formula & symmetry & case & method & formation energy of a pair of neighbouring anti-site defects [eV] \\
\hline
ordered Ga0.5Al0.5P & P-4m2 & interchange of one Al atom and one Ga atom, charge: 0 & r²SCAN & -0.01 \\